First-principles data

Sc7Pd40AlSn8 in I4/mmm by r2SCAN meta-GGA -> volume 17 Å³ per atom